ordered In₀.₅Ga₀.₅Te, substitutional Zn on the Ga site in a sheet, sublattice concentration 1/9
functional: PBEsol+D3
remark: doubtful: a missing or small moment may come from starting with too little spin, or none
net spin moment of the cell: 0.000 μB
largest spin moment on one atom: 0.000 μB

Cd₆SSe₅ [R3], substitutional Au on the Cd site (site 3 of 4), sublattice concentration 1/12
functional: r2SCAN+D3(BJ)
remark: doubtful
net spin moment of the cell: 0.473 μB
largest spin moment on one atom: 0.107 μB